DFT results

Hf4SiC2 [Cmcm] by PET-MAD-S 1.6 (machine-learned potential) → heat of formation -0.95 eV atom⁻¹
AgCu3O4 [No. 69] by SevenNet-0 (machine-learned potential) → heat of formation -0.49 eV atom⁻¹